With r²SCAN, we obtain for Ru$_2$Ba$_6$ON$_6$ [#148] a second-order elastic constant C$_{11}$ of 116 GPa, a second-order elastic constant C$_{12}$ of 40.1 GPa, a second-order elastic constant C$_{13}$ of 33.4 GPa, a second-order elastic constant C$_{33}$ of 82.7 GPa, a second-order elastic constant C$_{44}$ of 20.8 GPa and a second-order elastic constant C$_{14}$ of 1.1 GPa.
With r²SCAN, we obtain for CuSi$_2$P$_3$ [#44] a second-order elastic constant C$_{44}$ of 84.8 GPa, a second-order elastic constant C$_{55}$ of 79.3 GPa and a second-order elastic constant C$_{66}$ of 41.2 GPa.
With r²SCAN, we obtain for ZnIr$_3$Ti$_4$ [#69] a second-order elastic constant C$_{11}$ of 290 GPa, a second-order elastic constant C$_{12}$ of 176 GPa, a second-order elastic constant C$_{13}$ of 143 GPa, a second-order elastic constant C$_{22}$ of 278 GPa, a second-order elastic constant C$_{23}$ of 192 GPa and a second-order elastic constant C$_{33}$ of 273 GPa.
With r²SCAN+rVV10, we obtain for C12H7CuN6O2 [P21] a second-order elastic constant C$_{11}$ of 20.9 GPa, a second-order elastic constant C$_{12}$ of 14.2 GPa, a second-order elastic constant C$_{13}$ of 15.3 GPa, a second-order elastic constant C$_{22}$ of 20.6 GPa, a second-order elastic constant C$_{23}$ of 7.4 GPa and a second-order elastic constant C$_{33}$ of 37.0 GPa.